| Formula | Space group | Case | Functional | Remark | Result |
|---|---|---|---|---|---|
| Sc<sub>6</sub>As<sub>2</sub>PSb<sub>2</sub>Bi | C2/m, No. 12 | - | PET-MAD-S 1.6 (machine-learned potential) | - | bulk modulus K 78 GPa |
| In<sub>4</sub>Ga<sub>4</sub>Se<sub>7</sub>Te | P1, No. 1 | neutral Te antisite on the In site (site 4 of 4), calculated in a cell of 32 atoms | HSE06+D3(BJ) | - | calculated maximum bandgap in the neighbourhood of the Fermi energy 0.844 eV; calculated highest occupied to lowest unoccupied eigenvalue gap 0.844 eV; total spin magnetic moment of the cell 1 μB; maximum atom-resolved spin moment 0.339 μB |
| CaY2Ru | P4/mmm | - | PET-MAD-S 1.6 (machine-learned potential) | - | C<sub>44</sub> 17.43 GPa; VRH Poisson's ratio 0.291; polycrystalline P-wave velocity 3.802 km/s; transverse acoustic velocity v<sub>T</sub> in polycrystalline form 2.064 km/s; Debye temperature from elastic constants 224.4 K |
| LaPtSi | Fdd2, No. 43 | - | DFT-PBEsol | - | DOS within ~0.4 eV of E<sub>F</sub> 0.679 states/eV per atom |
| BaCuBSe<sub>3</sub> | C2/m, No. 12 | - | DFT-HSE06 | - | average electron effective mass 0.43 m_e |
| NbNiCuAl | F-43m, No. 216 | (110) face, thickness t = 10.6 Å | r2SCAN+rVV10 | - | DOS within ~0.2 eV of E<sub>F</sub> 0.454 states/eV per atom |
| Hf<sub>2</sub>NbVN<sub>4</sub> | Cm, No. 8 | (010) face, thickness t = 6.2 Å | r2SCAN+D3(BJ) | - | electron work function 3.46 eV |
| U3Pd3Sb4 | I-43d | Si substituting for Sb, 6.25% Si | DFT-PBEsol | - | a 9.554 angstrom; average distance from the dopant site to its 3 nearest neighbors 2.529 angstrom; change in average atomic volume -1.028 % |
| Rb<sub>3</sub>Tl<sub>2</sub>AgO<sub>2</sub>S | P-4m2, No. 115 | - | DFT-PBEsol | - | average electron effective mass 0.78 m_e |
| V4AuSiC2 | P-6m2 | (11-20) surface, 7.3 Å film | DFT-r2SCAN | - | DOS within ~0.2 eV of E<sub>F</sub> 0.769 states/eV per atom |
| Na5InS4 | P21/m | neutral Na vacancy (site 3 of 4), 40-atom cell | AM05 | doubtful | total spin magnetic moment of the cell 0.275 μB; maximum atom-resolved spin moment 0.017 μB |
| Ta5Ni8 | R-3m | (10-11) surface, 4.1 Å film | r2SCAN+rVV10 | - | electron work function 4.67 eV |